Calculated properties

[DFT (PBEsol)] anatase TiO2:In,Cl (1 In replacing Ti, 1 Cl replacing O, 8-formula-unit cell), lowest arrangement found, stress-free, space group Cm, the ideal anatase cell's axes a ≤ b (remark: not checked against measurements; functionals give different forms of the anatase cell; functionals disagree on how polar it is; its symmetry isn't settled; includes local shifts around the defects): site-averaged Ti polar displacement δ_a = 0.000 Å, average polar displacement of Ti along b = 0.185 Å, average Ti polar off-centering along c = 0.032 Å, ionic polarization P_ion (nominal charges) = 18.0 μC/cm2
[DFT-LDA] superlattice of alternating rutile TiO2 and HfO2 layers in the (100) orientation, 2 and 1 cation planes in turn, stress-free, space group Pnn2, the ideal rutile cell's axes (remark: not checked against measurements; the rutile cell can't hold a distortion that may lower it; undoped rutile TiO2 comes out much too soft): site-averaged Ti polar displacement δ_a = 0.000 Å, average polar displacement of Ti along b = 0.000 Å, average Ti polar off-centering along c = 0.130 Å
[DFT-LDA] rutile TiO2 with 1 Zn for Ti and 2 interstitial H in 8 formula units, lowest arrangement found, stress-free, space group Cm, the ideal rutile cell's axes a ≤ b (remark: not checked against measurements; undoped rutile TiO2 comes out much too soft; includes local shifts around the defects): site-averaged Ti polar displacement δ_a = 0.070 Å, average polar displacement of Ti along b = 0.038 Å, average Ti polar off-centering along c = 0.000 Å, ionic polarization P_ion (nominal charges) = 10.2 μC/cm2
[DFT-LDA] anatase TiO2:Sc,F (1 Sc replacing Ti, 1 F replacing O, 8-formula-unit cell), lowest arrangement found, stress-free, space group Cmm2, the ideal anatase cell's axes a ≤ b (remark: not checked against measurements; includes local shifts around the defects): site-averaged Ti polar displacement δ_a = 0.000 Å, average polar displacement of Ti along b = 0.000 Å, average Ti polar off-centering along c = 0.030 Å, ionic polarization P_ion (nominal charges) = 3.9 μC/cm2
[r²SCAN+rVV10] perovskite SrTiO3, (110) film at -1% biaxial strain, space group Imm2, pseudocubic axes a ≤ b (remark: not checked against measurements; functionals disagree on whether it's polar; omits the quantum motion that keeps real SrTiO3 non-polar): site-averaged Ti polar displacement δ_a = 0.018 Å, average polar displacement of Ti along b = 0.018 Å, average Ti polar off-centering along c = 0.000 Å
[r²SCAN+rVV10] rutile TiO2, (110) film strained 50% of the way to the lattice of SnO2, space group Ima2, the ideal rutile cell's axes a ≤ b (remark: not checked against measurements; undoped rutile TiO2 comes out much too soft): site-averaged Ti polar displacement δ_a = 0.000 Å, average polar displacement of Ti along b = 0.000 Å, average Ti polar off-centering along c = 0.117 Å
[DFT-LDA] perovskite SrTiO3 with 1 Ba for Sr in 4 formula units, (111) film at -2% biaxial strain, space group Pm, pseudocubic axes a ≤ b ≤ c (remark: not checked against measurements; functionals disagree on how polar it is; for one orientation of the dopants; omits the quantum motion that keeps real SrTiO3 non-polar; includes local shifts around the defects): site-averaged Ti polar displacement δ_a = 0.007 Å, average polar displacement of Ti along b = 0.014 Å, average Ti polar off-centering along c = 0.014 Å
[r²SCAN+rVV10] anatase TiO2:Bi,Ta (1 Bi and 1 Ta at Ti sites, 8-formula-unit cell), lowest arrangement found, stress-free, space group P1, the ideal anatase cell's axes a ≤ b (remark: not checked against measurements; includes local shifts around the defects): site-averaged Ti polar displacement δ_a = 0.008 Å, average polar displacement of Ti along b = 0.017 Å, average Ti polar off-centering along c = 0.071 Å
[DFT (PBEsol)] Sn-substituted anatase TiO2 (5 Sn on Ti sites per 8 formula units), one quasi-random cell, stress-free, space group P2, the ideal anatase cell's axes a ≤ b (remark: not checked against measurements; includes local shifts around the defects): site-averaged Ti polar displacement δ_a = 0.003 Å, average polar displacement of Ti along b = 0.003 Å, average Ti polar off-centering along c = 0.000 Å, ionic polarization P_ion (nominal charges) = 0.1 μC/cm2
[r²SCAN+rVV10] rutile-phase TiO2 containing 1 Al and 1 Ta in place of Ti atoms per 8 formula units, lowest arrangement found, (101) film clamped to the lattice of IrO2, space group P1, the ideal rutile cell's axes (remark: not checked against measurements; for one orientation of the dopants; undoped rutile TiO2 comes out much too soft; includes local shifts around the defects): site-averaged Ti polar displacement δ_a = 0.019 Å, average polar displacement of Ti along b = 0.018 Å, average Ti polar off-centering along c = 0.033 Å, ionic polarization P_ion (nominal charges) = 6.8 μC/cm2
[r²SCAN+rVV10] perovskite SrTiO3 with 3 Ba for Sr in 4 formula units, lowest arrangement found, (110) film clamped to the lattice of SrRuO3, space group Pmm2, pseudocubic axes a ≤ b (remark: not checked against measurements; for one orientation of the dopants; omits the quantum motion that keeps real SrTiO3 non-polar; includes local shifts around the defects): site-averaged Ti polar displacement δ_a = 0.099 Å, average polar displacement of Ti along b = 0.099 Å, average Ti polar off-centering along c = 0.000 Å
[DFT-LDA] TiO2 in the rutile structure with Sr on 1 of the Ti sites and 1 O site left vacant in 8 formula units, lowest arrangement found, stress-free, space group Cm, the ideal rutile cell's axes a ≤ b (remark: not checked against measurements; its symmetry isn't settled; undoped rutile TiO2 comes out much too soft; includes local shifts around the defects): site-averaged Ti polar displacement δ_a = 0.012 Å, average polar displacement of Ti along b = 0.012 Å, average Ti polar off-centering along c = 0.011 Å
[DFT (PBEsol)] rutile phase of TiO2, (101) film at +2% biaxial strain, space group P1, the ideal rutile cell's axes (remark: not checked against measurements; undoped rutile TiO2 comes out much too soft): site-averaged Ti polar displacement δ_a = 0.001 Å, average polar displacement of Ti along b = 0.001 Å, average Ti polar off-centering along c = 0.000 Å, ionic polarization P_ion (nominal charges) = 0.3 μC/cm2
[DFT (PBEsol)] rutile-phase TiO2 containing 1 Al and 1 Ta in place of Ti atoms per 8 formula units, lowest arrangement found, (101) film clamped to the lattice of MoO2, space group P1, the ideal rutile cell's axes (remark: not checked against measurements; for one orientation of the dopants; undoped rutile TiO2 comes out much too soft; includes local shifts around the defects): site-averaged Ti polar displacement δ_a = 0.044 Å, average polar displacement of Ti along b = 0.005 Å, average Ti polar off-centering along c = 0.016 Å, ionic polarization P_ion (nominal charges) = 5.8 μC/cm2
[r²SCAN+rVV10] anatase TiO2 with 1 Zn for Ti and 1 interstitial Zn in 8 formula units, lowest arrangement found, stress-free, space group P1, the ideal anatase cell's axes a ≤ b (remark: not checked against measurements; includes local shifts around the defects): site-averaged Ti polar displacement δ_a = 0.022 Å, average polar displacement of Ti along b = 0.021 Å, average Ti polar off-centering along c = 0.014 Å
[DFT (PBEsol)] TiO2 in the rutile structure with Zn on 1 of the Ti sites and 1 O site left vacant in 12 formula units, lowest arrangement found, stress-free, space group Pm, the ideal rutile cell's axes a ≤ b (remark: not checked against measurements; undoped rutile TiO2 comes out much too soft; includes local shifts around the defects): site-averaged Ti polar displacement δ_a = 0.001 Å, average polar displacement of Ti along b = 0.001 Å, average Ti polar off-centering along c = 0.081 Å